First-principles data

1. underdense amorphous InGaZnO4 of density 5.53 g/cm³, Ga atom (bonded to 4 O; 3.53 Å from the defect) at an O vacancy holding one H (charge +1; as H on metal; the missing O was bonded to 1 In and 2 Ga; nearest metals Ga at 1.7 Å, In at 2.2 Å, Ga at 2.5 Å, Zn at 3.0 Å and Ga at 3.5 Å): LAK on r2SCAN geometries (remark: such values missed their lab check; a learned potential made the glass) ⁷¹Ga quadrupole coupling C_Q (eQV_zz/h) 12.2 MHz